When neutral V(Zr) in zirconium(IV) telluride (space group P-3m1, no. 164) ((0001)-oriented, in-plane biaxial strain of +1%, supercell size 27 atoms) is calculated with PBE+D3(BJ), the DOS near EF (about ±0.4 eV) is 0.355 states/eV per atom.
We ran TPSS on Pt (space group Fm-3m) (remark: doubtful) and found that its DOS near EF (about ±0.4 eV) is 1.463 states/eV per atom.